the aqueous cleavage of the In-N bond of In(OH)F(H2O)-NHIn(OH)2(H2O) (a cluster model of InN) by water, 3 further explicit waters, in pure water, hydrolysis by PBE0-D3(BJ)/SMD//B3LYP-D4 (remark: this method missed its lab check; includes the metal's uptake of water; the metal may hold too few waters; forms with a further bridge, which can be much lower, were left out) → Gibbs energy of the reactant complex relative to the separated reactants (25 °C) -28.9 kJ/mol, Gibbs energy of the transition state relative to the separated reactants (In-N breaks and H transfer, 25 °C) 28.3 kJ/mol
theta-tantalum nitride (space group No. 187), As_N-V_N complex, in the lowest-energy configuration along its migration path by DFT-PBEsol (remark: a doubtful electronic state; not checked against measurements) → local moment on the solute 0.0 μB, change in the total moment from the defect 0.0 μB
indium gallium oxide (amorphous, 2 In per 1 Ga), In atom (bonded to 6 O; 3.61 Å from the defect) at interstitial H (charge -1; as H on metal; nearest metals Ga at 1.6 Å, In at 2.1 Å, Ga at 3.0 Å, Ga at 3.1 Å and Ga at 3.4 Å) by DFT-r2SCAN (remark: not checked against measurements; a learned potential made the glass; usually not the lowest form at this charge; without the cell's charged background, about 0.2 eV higher per unit of positive charge; with the core hole its sign may differ) → initial-state In 1s binding-energy shift (relative to its element's mean in the defect-free film) -0.27 eV, initial-state In 1s binding-energy shift (relative to the same atom without the defect) -0.03 eV
fluorinated wurtzite ZnO(0001), with 5.6 bridging F per nm², surface Zn atom (bonded to 3 O, and to Cl of the adsorbate; 1.1 Å below the adsorbate-free surface's top heavy atom; one of 3 alike) beside reacted SiMe3Cl (split into C3H9FSi (with F from the slab, with no bond to the surface) and Cl (on Zn)), coverage 0.92 per nm² by HSE06 ΔSCF on r2SCAN+rVV10 geometries (remark: its lab check passed, but had no case like this; the slab has an unscreened polarization field; the slab's own field lowers the top's lines by roughly 0.2 eV against the substrate's; its calibration, in a metal, may not carry over; other products may be lower) → core-level Zn 2p3/2 binding energy (from the vacuum level of the adsorbate-free surface, calibrated to one measured line) 1027.40 eV
a-InGaZnO (In:Ga:Zn = 3:1:1), Ga atom (bonded to 4 O; 3.98 Å from the defect) at interstitial H (charge -1; as H on metal; nearest metals Zn at 1.6 Å, In at 1.9 Å, In at 3.0 Å, In at 3.4 Å and In at 3.5 Å) by LAK on r2SCAN geometries (remark: such values missed their lab check; a learned potential made the glass; usually not the lowest form at this charge) → quadrupole coupling C_Q of ⁷¹Ga 10.0 MHz
interstitial H in amorphous InGaZnO4 of low density (5.53 g/cm³), 168-atom sample no. 8 by HSE06 (relaxed in HSE06) (remark: a learned potential made the glass; the activation energy is too high, to judge by measurements) → long-range migration barrier from the deepest site (charge +1) 1.42 eV
reaction AlH3(N(CH3)3)* → AlH2(N(CH3)3)* + H* on Al-terminated RuAl(100) precovered with 2.5 Me-amd per nm², 1.61 nm² cell, Me-amd: N,N'-dimethylacetamidinate by r2SCAN+rVV10//rev-vdW-DF2 (remark: the same calculation in rev-vdW-DF2 missed its lab check on clean surfaces' barriers; any barrier to entering the layer is left out) → energy of the transition state relative to the gas-phase reactant -0.88 eV
hydroxylated (101) face of α-cristobalite SiO2 with 4.9 OH nm⁻² present as single silanols, band of the bend of OH bonded to Hf and Si (one mode per cell) at the reacting site before the step O-HfCl3* + glycol → O-HfCl2(OCH2CH2OH)* + HCl (earlier: HfCl4 binds at O-H and loses Cl as HCl), 1.6 nm² supercell by DFT-PBEsol (remark: such values missed their lab check in r2SCAN+rVV10) → harmonic wavenumber 1152 cm-1